Simulation summary

LAK on r²SCAN geometries gives CdTe (F-43m) with Al replacing 3.12% of the Cd atoms (4.5×10²⁰ cm⁻³) (periodic array of neutral dopants, at the undoped r2SCAN+rVV10 lattice, no spin-orbit coupling) (remark: not checked against measurements) a root-mean-square matrix element for electron scattering by dopants, multiplied by the cell volume, at wavevector transfer 0.48 Å⁻¹ and 1.21 eV from the band edge of 83 eV Å³. LC-ωPBE-D3(BJ)/SMD//B3LYP-D4 gives hydrolysis of the Sc–N bond in the ScN cluster model ScCl2(H2O)-NHSc(OH)2(H2O) by H2O in aqueous solution (3 further explicit waters, in pure water, hydrolysis) (remark: this method missed its lab check; includes the metal's uptake of water; the metal may hold too few waters; forms with a further bridge, which can be much lower, were left out) a ΔG of the reactant complex vs. separated reactants (25 °C) of -98.5 kJ mol⁻¹, a Gibbs energy of the transition state relative to the separated reactants (Sc-N breaking and H transfer, 25 °C) of -34.5 kJ mol⁻¹ and a G_rel of the product complex (25 °C, reference: infinitely separated reactants) of -151.2 kJ mol⁻¹. transition-state theory on ωB97M-V//PBE0-D3(BJ) predicts that the gas-phase reaction Y(NMe2)3 → YH(NMe2)2 + MeN=CH2 (remark: not checked against measurements; the saddle lies below the separated products) has a log10[k∞(200 °C)/s⁻¹] of -1.0 and a log10[k∞(300 °C)/s⁻¹] of 2.5. DD-PBE0 on HSE06 geometries gives a chromium atom occupying a tin lattice site in cassiterite (O2Sn) (charge +2, spin 1, about C2v symmetry, nucleus: O with 1 Cr at 1.88 Å and 2 Sn at 2.13 to 2.16 Å, 1.88 Å from the atom with the most spin, mean of 4 alike) an isotropic part of the ¹⁷O hyperfine tensor of 1.67 MHz, an axial component of the ¹⁷O hyperfine tensor, (A∥ − A_iso)/2 of -2.18 MHz and a net unpaired spin inside the atomic Voronoi polyhedron of -0.017 electrons. r²SCAN on HSE06 geometries gives a lanthanum atom occupying a hafnium lattice site neighboring an oxygen monovacancy in polar orthorhombic HfO2 (space group Pca21) (charge 0, spin 1/2, on the O site with 3 Hf at a mean 2.10 Å, about C1 symmetry, nucleus: O with 3 Hf at 2.03 to 2.24 Å, 4.01 Å from the atom with the most spin) (remark: the electron may be partly the host's own) an e²qQ/h for ¹⁷O of 1.69 MHz and a net unpaired spin inside the atomic Voronoi polyhedron of 0.034 electrons. ωB97M-V/C-PCM//B3LYP-D4 gives the aqueous reaction Si(NH2)F2-NHSiH3 + F⁻ + NH4⁺ (Si–N cleavage, silicon nitride cluster model) (3 further explicit waters, etchant at 1 mol/L, its parts already together, associative path) (remark: this method missed its lab check) a G_rel of the 4th TS (H transfer, 25 °C, zero at separated reactants) of -23.2 kJ mol⁻¹, a ΔG for forming the fourth intermediate, an adduct, from the isolated reactants at 25 °C of -52.1 kJ mol⁻¹, a free-energy difference at 25 °C (fifth transition state, with Si–N cleavage, minus separated reactants) of -22.7 kJ mol⁻¹ and a G_rel of the product complex (25 °C, reference: infinitely separated reactants) of -59.6 kJ mol⁻¹. HSE06 ΔSCF predicts that a Hf atom (bonded to 5 O at 1.99 to 2.18 Å and 1 Zn at 3.06 Å; 2.0 Å from the defect's centre; at the interface) at an O vacancy (charge 0; 0.1 Å into the amorphous HfO2 from the interface) in a stack of amorphous HfO2 on amorphous In3GaZn2O8 (remark: atoms' shifts narrowly missed their lab check; one small model of the interface; the frozen core made Hf's shifts 21% too large in test molecules) has a defect-induced shift in the Hf 4f binding energy of the same atom of -0.27 eV. harmonic transition-state theory on r²SCAN+rVV10//rev-vdW-DF2 predicts that Al(iPr-amd)Cl2* → AlCl2* + iPr-amd* on Al-terminated Ni2Al3(10-11) (iPr-amd: N,N'-diisopropylacetamidinate) (remark: the same calculation in rev-vdW-DF2 missed its lab check on barriers) has a base-10 logarithm of the forward reaction rate constant in s⁻¹ at 200 °C of 5.0, a base-10 logarithm of the forward reaction rate constant in s⁻¹ at 300 °C of 6.6, a base-10 logarithm of the forward reaction rate constant in s⁻¹ at 400 °C of 7.7, a log10 of the site-normalized backward rate constant in s⁻¹ at unit coverages, 300 °C of 1.7 and a log10 of the reactive sticking coefficient at 300 °C of 0.0. r²SCAN+rVV10 predicts that the etch step (*O)2SiF2 + ClF3(g) → (*O)SiF3 + *OClF2 (ClF3 breaking the Si-O back bond; once the site has reacted with 1 HF) on a-SiO2 with 4.1 surface OH sites per nm² (at the Si that starts bonded to F at 1.57, F at 1.58, O at 1.60 and O at 1.61 Å, whose 1.61 Å bond breaks, 1.45 nm² cell) (remark: one patch of a glass that a learned potential made; one site of one small amorphous model; the surface is metastable, as it has a lower form) has a length of the newly formed Si–F bond in the product of 1.58 Å and a length of the newly formed O–Cl bond in the product of 1.81 Å. rev-vdW-DF2 predicts that Mo((CH3)3CN)2(N(CH3)2)2 adsorbed on Mo(321) precovered with 5.4 CO per nm² (1.67 nm² cell) has a q_Bader(ads) of -1.05 e, a work function change upon adsorption, ΔΦ of -1.14 eV and a top harmonic vibrational frequency of the adsorbed species of 3133 1/cm. optB88-vdW on rev-vdW-DF2 geometries gives an ordered monolayer of the amine C8H19N (R-NH2 → RNH2*, R = octyl) on bare Cu(110) substrate (4.46 molecules per nm², 2 per cell) (remark: not checked against measurements; noisy by about 0.05 eV) a bare-substrate work function of 4.74 eV. HISS predicts that B substituting for the Si atom at a dangling-bond site (three Si back bonds) near the Si2N2O/Si(001) interface (1.0 Å into the Si from interface 2) (remark: one site in one model; the same calculation in HSE06 missed its lab check) has a 0/-1 trap level above the silicon valence band edge of 1.15 eV. r²SCAN+rVV10//rev-vdW-DF2 predicts that CH3 adsorbed on Al-terminated RuAl(100) precovered with 1.9 chd per nm² (1.61 nm² cell, chd: 1,3-cyclohexadiene) (remark: the same calculation in rev-vdW-DF2 missed its lab check on clean surfaces; the clean surface's cell may differ in width) has a coverage-induced change in adsorption energy from the clean surface (positive if weaker) of -0.04 eV. r²SCAN+rVV10 gives an N atom (in a molecule with no bond to the surface; bonded to 2 C and Ta; N-C 1.45 to 1.46 Å, N-Ta 1.98 Å) of intact adsorbed Ta(NMe2)5 on (0001)-oriented β-Si3N4 with surface concentrations of 6.0 × 10¹⁴ NH2/cm² and 6.0 × 10¹⁴ NH/cm² (coverage 0.67 per nm²) a z − z(top heavy atom of the adsorbate-free surface) of 3.1 Å. DFT (r2SCAN) gives O on C's site next to Sc on Si's site in 4H-SiC (space group P63mc) (4H polytype, charge -1, on the C site with 4 Si at 1.88 to 1.90 Å and the Si site with 4 C at 1.88 to 1.89 Å, atom: Si with 1 O at 1.67 Å and 3 C at 1.84 to 1.89 Å, 1.7 Å from the defect) a Si Bader charge q (ground state) of 2.84 e and a Si Bader charge variation ΔQ with respect to the perfect lattice of 0.10 e. RPBE ΔSCF on r²SCAN+rVV10 geometries gives a surface W atom (bonded to 10 W, and to O of the adsorbate; 0.1 Å above the adsorbate-free surface's top heavy atom) beside intact adsorbed MeSO3H on adsorbate-free W(110) (coverage 0.88 per nm²) (remark: its lab check passed, but had no case like this; at best metastable, as a reacted form is lower) a W 4f7/2 core-level binding energy relative to E_F (calibrated against one experimental peak) of 31.49 eV and a W 4f7/2 chemical shift referenced to the substrate's own W 4f7/2 line of 0.10 eV. DFT (r2SCAN) predicts that a scandium atom occupying a hafnium lattice site neighboring interstitial hydrogen in hafnium zirconium oxide HfZrO4 (space group Pc) (an ordered alloy, in its lowest form at each charge) (remark: not checked against measurements) has a V_rel (q = -2, E_F = VBM) of 4.4 Å^3, a relaxation volume at charge -2, Fermi level at the bottom of the conduction band of 0.2 Å^3, a biaxial strain coefficient of the formation energy ((001) plane, tensile strain positive) in charge state -2, Fermi energy at the valence-band maximum of -14 meV/% and a slope of defect formation energy vs. tensile strain, uniaxial stress along [100], charge -2, Fermi level at the valence band edge of 63 meV/%. HSE06 ΔSCF on r²SCAN+rVV10 geometries gives a surface Ti atom (bonded to 5 O, and to F of the adsorbate; 1.7 Å below the adsorbate-free surface's top heavy atom; one of 2 alike) beside intact adsorbed SiF4 on anatase TiO2(001) hydroxylated to 4.7 terminal OH groups/nm² (coverage 0.78 per nm²) (remark: its lab check passed, but had no case like this; the real surface's full reconstruction is left out; less sure for a transition metal in a compound) a Ti 2p3/2 chemical shift referenced to the substrate's own Ti 2p3/2 line of 0.07 eV. RPBE//r²SCAN+rVV10 gives the reaction GeH3Cl(g) → GeH3* + Cl* (dissociative adsorption; the two halves go to facing atoms of two dimer rows) at whichever two nearby dimer atoms give the lowest path (bare Ge and bare Ge) on clean Ge(001)-2×1 (2.56 nm² cell) (remark: not checked against measurements) an adsorption energy before reaction (negative if bound) of 0.10 eV, an E(product) − E(separated reactants) of -0.82 eV and a reaction energy relative to the separated reactants, product at the best site found of -1.11 eV. HSE06 ΔSCF gives a Ga atom (bonded to 4 N at 1.91 to 2.05 Å; 3.2 Å from the defect's centre; 4.3 Å into the GaN from the interface at the N face (000-1) of GaN) at a Ga vacancy (charge +3; 4.2 Å into the GaN from the interface at the N face (000-1) of GaN) in a stack of Al2O3 on (0001)-oriented GaN (remark: atoms' shifts narrowly missed their lab check; one small model of the interface; the glass has partly ordered; atoms move off their sites; not converged with the cell's size) a defect-induced shift in the Ga 2p binding energy of the same atom of 0.87 eV. r²SCAN+rVV10 predicts that HfO2:In (Pca2₁, 6.25% cation-site substitution, 1.56% of O sites vacant for charge balance) (clamped to the polar phase's (001) plane at 0% biaxial strain, in its own lowest orientation, one quasi-random Hf30In2O63 cell) has an ECN of In of 6.1, a mean In bond length of 2.179 Å, an ECN of Hf of 6.7, a mean Hf bond length of 2.129 Å, an ECN of O of 3.4 and a mean O bond length of 2.131 Å. harmonic transition-state theory on RPBE//rev-vdW-DF2 gives the reaction Ru(chd)(CO)3* → Ru(cyclo[CH2CHCHCHCHCH])(CO)3* + H* on Ru(10-15) precovered with 1.2 chd per nm² (1.69 nm² cell, chd: 1,3-cyclohexadiene) (remark: no saddle, as the path falls straight to the products; may be too fast, as any rise to the separated fragments isn't counted) a log10 of the reactive sticking coefficient at 300 °C, neglecting site blocking by the layer of -1.6. r²SCAN+rVV10 predicts that wurtzite GaN with Sr on 8.33% of the cation sites and Hf on 8.33% of the cation sites (stress-free, one quasi-random Ga40Sr4Hf4N48 cell, single domain) (remark: this method missed its lab check) has a piezo coefficient d33 of 4.6 pm/V, a piezo coefficient d31 of -2.2 pm/V, a piezo coefficient d15 of -4.3 pm/V and a d33,f of a substrate-clamped film along the c axis of 3.09 pm/V. rev-vdW-DF2 predicts that CH4* on Co/Si-terminated CoSi(100) precovered with 6.8 CH3/nm² (1.17 nm² cell) has a C–H bond length in the adsorbate of 1.10 Å.